Calculated properties

## Ba$_{2}$CuWO$_{6}$ (space group I4/mmm, tetragonal), neutral missing barium atom (v$_\text{Ba}$), calculated in a cell of 30 atoms
DFT-r2SCAN results
mean outward shift of the defect site's first shell of neighbours: -0.008 Å
largest shift of a host atom: 0.338 Å

## CoCrP$_{2}$ (space group Pmc2$_{1}$, orthorhombic), neutral missing cobalt atom (v$_\text{Co}$), calculated in a cell of 32 atoms
DFT-PBEsol results
mean outward shift of the defect site's first shell of neighbours: -0.023 Å
largest shift of a host atom: 0.083 Å

## Cd7HgS7Se (space group Cm), neutral S vacancy (site 4 of 5), 32-atom cell
DFT-r2SCAN results
mean outward shift of the defect site's first shell of neighbours: -0.224 Å
largest shift of a host atom: 0.780 Å

## NbVAl$_{6}$ (space group P4/mmm, tetragonal), neutral missing aluminum atom (Va$_\text{Al}$) (next to 8 Al, 2 Nb and 2 V), calculated in a cell of 32 atoms
DFT-r2SCAN results
mean outward shift of the defect site's first shell of neighbours: -0.048 Å
largest shift of a host atom: 0.130 Å